Computed values

rev-vdW-DF2 predicts that CH₃C(O)CHC(O)CHO adsorbed on the Cu(111) surface has a closest O(ads)–Cu(surf) contact of 1.99 Å, a closest C(ads)–Cu(surf) contact of 2.16 Å, a longest C–C bond in the adsorbed species of 1.51 Å and a longest C-O bond length in the adsorbate of 1.34 Å.